Calculated properties

Q: What does r2SCAN+rVV10 give for brookite TiO2:Te (2 Te_Ti in 8 f.u.) (one quasi-random cell, stress-free, space group Pc) (remark: not checked against measurements; the brookite cell's phonons weren't tested)?
A: The mean bond length of Te is 2.056 Å, the effective coordination number of Te is 4.9, the mean bond length of Ti is 1.948 Å and the effective coordination number of Ti is 5.5.